Calculated properties

| Crystal | Symmetry | Case | Functional | Surface formation energy [J/m²] |
|---|---|---|---|---|
| tetragonal Ti2MnIn intermetallic | P4/mmm, no. 123 | (110) surface plane, slab thickness = 8.5 Å | PBEsol | 1.88 |